First-principles data

According to PBE, an ultrathin sheet of SSeSi has a mean distance to the nearest neighbour of 2.199 Å, a height between the outermost atoms of 3.240 Å, a lattice constant a of 6.119 Å, a lattice constant b of 8.297 Å, a mean distance from S to its 2 nearest neighbours of 2.158 Å and a mean distance from Se to its 2 nearest neighbours of 2.298 Å.